First-principles data

Task: estimate the r2SCAN+SOC result for TmAuGe (space group P6_3mc) (remark: The undoped crystal's own electrons and holes change the coefficient by 10 μV/K or more up to 10²⁰ per cm³ at 300 K, up to 10²⁰ at 600 K and up to 10²⁰ at 900 K, and the second set's often at heavier doping and lower temperature too. Those values, of which some even have their sign reversed, hang on the overlap, and on giving electrons and holes the same relaxation time. r2SCAN can close a real gap).
Answer: intrinsic electron or hole concentration at 300 K 1.5e+20 cm⁻³, intrinsic electron or hole concentration at 600 K 2.1e+20 cm⁻³ and intrinsic electron or hole concentration at 900 K 2.8e+20 cm⁻³

Q: What does r2SCAN+U+rVV10 give for Co(NH3)2Cl2 (space group C2/m)?
A: The mean onsite force constant of the cobalt atoms is 142 N/m, the mean onsite force constant of the nitrogen atoms is 824 N/m, the mean onsite force constant of the hydrogen atoms is 270 N/m and the mean onsite force constant of the chlorine atoms is 58 N/m.

Q: What does DFT (r2SCAN) give for La7Pd3 (space group P6_3mc)?
A: The maximum phonon energy is 16 meV.

Task: estimate the r2SCAN+U result for SrCr(PO4)2 (space group C2/m).
Answer: formation energy per atom -2.67 eV/atom

Q: What does r2SCAN+U give for KMnCl2F (space group P4/mmm) (remark: has imaginary modes)?
A: The softest phonon mode frequency (negative if unstable) is -36 cm⁻¹, the highest phonon frequency ω_max is 511 cm⁻¹ and the frequency of the uppermost LO branch as q → 0 is 511 cm⁻¹.

Q: What does DFT (r2SCAN) give for Zn3Se2S (space group Cc) (at 300 K)?
A: The 50% thermal conductivity accumulation frequency at 100 nm grain size is 59 cm⁻¹ and the 90% thermal conductivity accumulation frequency at 100 nm grain size is 127 cm⁻¹.

Task: estimate the hybrid DFT (HSE06) result for Sr2Ca3P4 (space group P2_1/c).
Answer: clamped-ion dielectric permittivity ε(∞) 7.41, optical refractive index 2.72, double refraction 0.052, below-bandgap Fresnel reflectance 0.214 and electronic polarizability α_e 36.5 Å³ per formula unit

Q: What does DFT (r2SCAN) give for Zr3SnO8 (space group P-43m) (at 600 K)?
A: The cubic-to-harmonic force ratio in percent at classical thermal displacements is 17, the % of heat-carrying phonon scattering from 4ph processes is 23 and the percent of lattice heat conduction due to interband phonon tunneling is 39.

Q: What does r2SCAN+SOC give for holes in the valence band of CuZn2GaS4 (space group I-42m)?
A: The Seebeck coefficient S at T = 300 K and doping concentration 1e+18 cm⁻³ is 586 uV/K, the Seebeck coefficient S at T = 300 K and doping concentration 1e+19 cm⁻³ is 393 uV/K, the Seebeck coefficient S at T = 300 K and doping concentration 1e+20 cm⁻³ is 224 uV/K and the Seebeck coefficient S at T = 300 K and doping concentration 1e+21 cm⁻³ is 98 uV/K.

Q: What does r2SCAN+rVV10 give for MgZnSe2 (space group P3m1)?
A: The cell volume per atom is 24.2 A^3/atom.

Q: What does DFT (r2SCAN) give for AgAl5S8 (space group F-43m)?
A: The maximum polar-mode LO frequency ω_LO is 482 cm⁻¹.

Q: What does DFT (r2SCAN) give for ZnS (zinc sulfide) (space group P3m1) (at 300 K)?
A: The 50% thermal conductivity accumulation frequency at 100 nm grain size is 74 cm⁻¹ and the 90% thermal conductivity accumulation frequency at 100 nm grain size is 140 cm⁻¹.